Computed values

Crystal; Symmetry; Method; Direct optical absorption onset E_onset at 1 μm⁻¹ [eV]; Theoretical absorption onset energy minus bandgap [eV]; Direct optical absorption onset E_onset at 10 μm⁻¹ [eV]; Direct absorption coefficient at 589 nm [per μm]; Ideal PCE at 0.5 μm absorber thickness (direct transitions only) [%]
SnV3Cl8; R-3m; r2SCAN+U+rVV10 shifted to the HSE06 gap; 3.75; 0.37; 4.34; 0.00; 0.9
CuMoC2O4NH5; #2; r2SCAN shifted to the HSE06 gap; 3.64; 0.00; 3.65; 0.00; 0.8
C2O12P2Sn4; #14; r2SCAN shifted to the HSE06 gap; 3.60; 0.31; 4.90; 0.00; 1.1
Br2CaI2Na2; #12; r2SCAN+rVV10 shifted to the HSE06 gap; 4.44; 0.23; 5.25; 0.00; 0.0
Al2CaSe4; #97; r2SCAN+rVV10 shifted to the HSE06 gap; 3.95; 0.21; 4.35; 0.00; 0.1
AlO4Ta; #12; r2SCAN shifted to the HSE06 gap; 6.11; 0.33; 6.42; 0.00; 0.0
Ge2O6Si; #72; r2SCAN shifted to the HSE06 gap; 6.82; 0.92; 7.20; 0.00; 0.0
InKS2; #166; r2SCAN shifted to the HSE06 gap; 3.27; 0.34; 3.83; 0.00; 2.4
Cs2LiVF6; C2/m; r2SCAN+U shifted to the HSE06 gap; 7.24; 3.62; 7.53; 0.00; 0.1
C16H17N5O2; #9; r2SCAN+rVV10 shifted to the HSE06 gap; 3.71; 0.04; 3.73; 0.00; 0.5
INTh; #129; r2SCAN+rVV10 shifted to the HSE06 gap; 4.35; 0.64; 4.63; 0.00; 0.0
Na4S4Sn; #114; r2SCAN shifted to the HSE06 gap; 3.36; 0.17; 3.93; 0.00; 2.1
AcCa2NaO4; #139; r2SCAN shifted to the HSE06 gap; 5.13; 0.72; 5.98; 0.00; 0.0
Cl4FeNa2; #55; r2SCAN+U shifted to the HSE06 gap; 4.24; 0.17; 5.51; 0.00; 0.0
TiGe2F8; C2/m; r2SCAN+U+rVV10 shifted to the HSE06 gap; 3.87; 0.05; 4.01; 0.00; 0.1
Br6CsGdNa2; #146; r2SCAN+rVV10 shifted to the HSE06 gap; 5.43; 0.06; 6.64; 0.00; 0.0
Cl7K3Np; #8; r2SCAN+rVV10 shifted to the HSE06 gap; 3.23; 0.01; 4.11; 0.00; 1.6
Ac2BaMnS5; #140; r2SCAN+rVV10 shifted to the HSE06 gap; 2.89; 0.27; 3.50; 0.00; 5.6
KScGe2O6; C2/c; r2SCAN shifted to the HSE06 gap; 5.94; 0.33; 6.51; 0.00; 0.0
LaBi3O4Br4; Amm2; r2SCAN shifted to the HSE06 gap+SOC; 3.04; 0.32; 3.63; 0.00; 4.4
RbTlB2Cl8; P-3; r2SCAN+rVV10 shifted to the HSE06 gap; 6.45; 0.21; 6.53; 0.00; 0.0
C6H8ClN3O2; P21/c; r2SCAN+rVV10 shifted to the HSE06 gap; 3.45; 0.09; 3.58; 0.00; 1.5
BiO3Sc; #54; r2SCAN shifted to the HSE06 gap; 4.30; 0.87; 4.69; 0.00; 0.1
C18H16FNO2S2; P-1; r2SCAN+rVV10 shifted to the HSE06 gap; 4.19; 0.03; 4.20; 0.00; 0.0